Computed values

Crystal & Case & Method & Remark & Result \\
\hline
(101) face of alpha-cristobalite SiO$_{2}$ carrying 4.9 hydroxyls per square nanometre as single silanols & F atom (in F4P; bonded to P; F-P 1.55 Å; one of 2 alike) of reacted PF5 (split into F4HOP (with OH from the slab, with no bond to the surface) and F (on Si)), at a coverage of 0.61/nm² & HSE06 ΔSCF on r2SCAN+rVV10 geometries & its lab check passed, but had no case like this; other products may be lower & fluorine 1s ionisation energy referred to the adsorbate-free surface's vacuum level after calibration against a single measured line 693.66 eV \\
NH$_{2}$/NH-terminated β-Si$_{3}$N$_{4}$(0001) with 6.0 NH$_{2}$ nm⁻² and 6.0 NH nm⁻² & F atom (bonded to Hf; accepting an H bond from N; one of 2 alike) of intact adsorbed HfF4, at a coverage of 0.67/nm² & r2SCAN ΔSCF on r2SCAN+rVV10 geometries & its lab check passed, but had no case like this & fluorine 1s ionisation energy referred to the adsorbate-free surface's vacuum level after calibration against a single measured line 688.81 eV \\
bare Co(0001) surface & F atom (bonded to Mo, and to Co of the surface; one of 3 alike) of intact adsorbed MoF6, at a coverage of 1.19/nm² & PBEsol ΔSCF on r2SCAN+rVV10 geometries & its lab check passed, but had no case like this; at best metastable, as a reacted form is lower & Fermi-referenced F 1s XPS binding energy calibrated to a single measured peak 684.19 eV \\
bare m-HfO$_{2}$(-111) surface & F atom (in F5Mo; bonded to Mo, and to Hf of the surface; one of 2 alike) of reacted MoF6 (split into F5Mo (on Hf and O) and F (on Hf)), at a coverage of 0.76/nm² & HSE06 ΔSCF on r2SCAN+rVV10 geometries & its lab check passed, but had no case like this; other products may be lower & fluorine 1s ionisation energy referred to the adsorbate-free surface's vacuum level after calibration against a single measured line 690.69 eV \\
bare Ir(111) surface & F atom (bonded to Ir of the surface; one of 3 alike) of reacted ClF3 (split into Cl (on Ir) and 3 × F (on Ir)), at a coverage of 0.98/nm² & RPBE ΔSCF on r2SCAN+rVV10 geometries & its lab check passed, but had no case like this; other products may be lower & Fermi-referenced F 1s XPS binding energy calibrated to a single measured peak 681.91 eV \\
bare W(110) surface & F atom (bonded to 3 W of the surface; one of 2 alike) of reacted ClF3 (split into Cl (on W) and 3 × F (on W)), at a coverage of 0.88/nm² & r2SCAN ΔSCF on r2SCAN+rVV10 geometries & its lab check passed, but had no case like this; other products may be lower & Fermi-referenced F 1s XPS binding energy calibrated to a single measured peak 684.79 eV \\
pristine AlN (10-10) facet & F atom (bonded to W, and to Al of the surface; one of 3 alike) of intact adsorbed WF6, at a coverage of 1.08/nm² & HSE06 ΔSCF on r2SCAN+rVV10 geometries & its lab check passed, but had no case like this; partly dissociated, with a bond stretched by over 18%; at best metastable, as a reacted form is lower; less sure, as electrons probably drifted into a level that the hole pulls down & fluorine 1s ionisation energy referred to the adsorbate-free surface's vacuum level after calibration against a single measured line 691.00 eV \\
gaseous fluorotrimethylsilane (SiMe3F) & F atom (bonded to Si), isolated molecule & PBEsol ΔSCF on r2SCAN+rVV10 geometries & - & F 1s ionization potential (IP, relative to vacuum, aligned to one experimental line) 691.84 eV; F 1s core-level shift (CLS) from the line of F bound to H in gas-phase HF -2.47 eV \\